4H-silicon carbide, aluminum–hydrogen complex (Al_Si–Hᵢ), quasi-cubic Si site, spin moment 1 μB in charge state -1 and 0 μB in charge state -2 by DD-r2SCAN + one-dimensional multiphonon theory with HSE06 coupling (remark: one charge is never the lowest (negative U); the pair isn't bound at some charges; such values missed their lab check badly, and real capture can be far faster) -> direct multiphonon capture cross-section at 300 K (electron capture at charge -1) 1.2e-18 cm²
m-hafnium oxide, nickel interstitial defect (Niᵢ), μ_tot(q = +3) = 1 μB, μ_tot(q = +2) = 0 μB by r2SCAN + one-dimensional multiphonon theory with HSE06 coupling (remark: the host also self-traps holes; from an extrapolated curve; the repulsion is overstated; depends on where the coupling is taken; such values missed their lab check badly, and real capture can be far faster) -> direct multiphonon capture cross-section at 300 K (hole capture at charge +2) 7.6e-24 cm²